Simulation summary

r²SCAN with HSE06 band edges run on V₃Sn/InGaAs₂(001) interface (remark: this method failed its lab check) finished: electron barrier height = 0.02 eV, hole barrier height = 0.50 eV
HSE06 + spin-orbit coupling run on AlAs/In0.5Ga0.5As0.3125P0.6875 on AlAs(001) finished: conduction band discontinuity ΔEc (positive if higher in In₀.₅Ga₀.₅As₀.₃₁₂₅P₀.₆₈₇₅) = -0.114 eV, valence band discontinuity ΔEv (positive if higher in AlAs) = -0.351 eV, calculated band gap Eg of AlAs = 1.992 eV, calculated band gap Eg of In₀.₅Ga₀.₅As₀.₃₁₂₅P₀.₆₈₇₅ = 1.527 eV
r²SCAN with HSE06 band edges run on AlSr gate on amorphous ZrO₂ (remark: a learned potential made the glass; doubtful) finished: hole barrier height = 4.426 eV
r²SCAN with HSE06 band edges run on Ti3AlC2 on 6H-SiC(000-1) (remark: this method failed its lab check) finished: electron barrier height = 0.32 eV, hole barrier height = 2.59 eV
r²SCAN+rVV10 with HSE06 band edges run on Si(100) grown on FeS₂(100) finished: valence band discontinuity ΔEv (positive if higher in Si) = 1.20 eV, conduction band discontinuity ΔEc (positive if higher in Si) = 0.07 eV
r²SCAN+rVV10 run on ZrTe₅(010)/LiPb(101̄1) finished: work of separation W_sep = 0.86 J m⁻², shortest interatomic distance across the interface = 2.57 Å, contact potential difference Φ(ZrTe₅) − Φ(LiPb) = 1.74 eV
r²SCAN+rVV10 run on MgB₂(101̄1)/K(110) interface finished: work of separation W_sep = 0.77 J m⁻², Wad (capped at 2γ_metal) = 0.26 J m⁻², wetting angle = 0 deg, vertical distance across the interface = 2.61 Å
r²SCAN+rVV10 with HSE06 band edges run on polar orthorhombic hafnia-structured ZrO₂(110)/Pb(111) interface finished: electron barrier height = 2.04 eV
r²SCAN+rVV10 with HSE06 band edges run on P63/mmc WSe2(0001) on P63/mmc AgCoO2(0001) finished: valence band discontinuity ΔEv (positive if higher in WSe₂) = 0.17 eV, conduction band discontinuity ΔEc (positive if higher in WSe₂) = -1.21 eV
r²SCAN+rVV10 run on P-62m Pt2Ge(10-10) on R-3m BaNiF6(10-10) (remark: this method failed a lab check: work of separation) finished: work of separation W_sep = 0.98 J m⁻²
a dielectric-dependent hybrid + spin-orbit coupling run on PbZr₀.₇₅Ti₀.₂₅O₃/YSc₀.₇₅Lu₀.₂₅O₃ heterojunction, strained to CaZr₀.₂₅Hf₀.₇₅O₃ (001) (remark: this method failed a lab check: barrier for electrons) finished: conduction band discontinuity ΔEc (positive if higher in YSc₀.₇₅Lu₀.₂₅O₃) = 2.844 eV
a dielectric-dependent hybrid + spin-orbit coupling run on BaTiO₃/NaTa₀.₅Nb₀.₅O₃ heterojunction, strained to La₀.₅Bi₀.₅GaO₃ (001) (remark: this method failed a lab check: barrier for electrons) finished: conduction band discontinuity ΔEc (positive if higher in NaTa₀.₅Nb₀.₅O₃) = 0.191 eV